Computed values

WC gives K2TlPO4 (No. 44) a formation energy of -1.96 eV/atom.

DFT-LDA predicts that Hf2CrNi (No. 123) (remark: doubtful: it includes the strain energy of another functional's geometry) has a formation energy of -0.12 eV/atom.

r2SCAN+SOC gives ordered SrPd2As1.5Sb0.5 (No. 115) a formation energy of -0.81 eV/atom.

MACE-MPA-0 (machine-learned potential) gives Cr6PdGa (Pm-3) a formation energy of 0.07 eV/atom.

rMS-RPBEl predicts that SrMgYTaO6 (No. 216) has a formation energy of -2.78 eV/atom.

BLYP gives Pt2RuNiSi4 (No. 6) a formation energy of -0.44 eV/atom.

GGA-PBEsol gives Co13Fe3 (Amm2) a formation energy of 0.03 eV/atom.

GGA-PBEsol gives AsPTe2S4 (No. 1) a formation energy of -0.02 eV/atom.

HSE gives Ba2SrAl2SnS9 (P-3m1) (remark: doubtful: it includes the strain energy of another functional's geometry) a formation energy of -1.13 eV/atom.

PET-OMat-S (machine-learned potential) predicts that Sr2RhPt3Si4 (No. 115) has a formation energy of -0.91 eV/atom.

r²SCAN predicts that Ni2AuCuIn2 (P-6m2) has a formation energy of 0.06 eV/atom.

PET-OMat-S (machine-learned potential) gives V3MnGa2C2 (No. 164) (P-3m1 ordering, 17% unlike pairs) a formation energy of -0.45 eV/atom.